Computed values

crystal & system & method & remark & molecular adsorption energy, E(surface + molecule) − E(surface) − E(molecule) [eV] \\
\hline
chlorinated m-HfO$_{2}$(-111) (2.3 terminal Cl/nm², 6.9 bridging Cl/nm²) & tetrakis(tert-butoxo)hafnium adsorbed, 1.31 nm² cell & optB88-vdW//r2SCAN+rVV10 & not checked against measurements; includes the strain of a crowded layer & -1.29 \\